* rhombohedral Cl6CsI (No. 166), (11-20) surface plane, thickness t = 5.0 Å: mBEEF CBM depth below vacuum 5.2 eV
* WMo2Se3Te3, neutral Se-on-Te antisite (next to 2 Mo and 1 W) in a sheet, 27-atom cell: r2SCAN+rVV10 (remark: doubtful) CBM depth below vacuum 3.7 eV
* zinc-blende beryllium polonide (No. 216), (110) surface plane, thickness t = 8.2 Å: LAK CBM depth below vacuum 2.9 eV
* orthorhombic Cd4S4SeZn (No. 44), (010) surface plane, thickness t = 6.1 Å: vdW-DF-C09 CBM depth below vacuum 3.9 eV